Calculations on a substitutional scandium impurity at the aluminum site in α-aluminum trifluoride with DD-RSH-CAM (remark: this charge state isn't settled) yield a distance from the Sc atom to its nearest neighbour, F (charge +1) of 1.87 Å, a displacement of the Sc atom from the lattice site (charge +1) of 0.27 Å, a distance from the Sc atom to its nearest neighbour, F (charge 0) of 1.95 Å, a displacement of the Sc atom from the lattice site (charge 0) of 0.00 Å, a distance from the Sc atom to its nearest neighbour, F (charge -1) of 2.05 Å and a displacement of the Sc atom from the lattice site (charge -1) of 0.00 Å.